Calculated properties

LAK on r2SCAN geometries run on amorphous InGaZnO4 of low density (5.53 g/cm³), Ga atom (bonded to 4 O; 3.47 Å from the defect) at interstitial H (charge -1; as H on metal; nearest metals Ga at 1.7 Å, Ga at 2.0 Å, Zn at 2.9 Å, Ga at 2.9 Å and Ga at 3.4 Å) (remark: such values missed their lab check; a learned potential made the glass; usually not the lowest form at this charge; includes a lasting rearrangement of the glass) finished: ⁷¹Ga quadrupole coupling C_Q (eQV_zz/h) = 8.6 MHz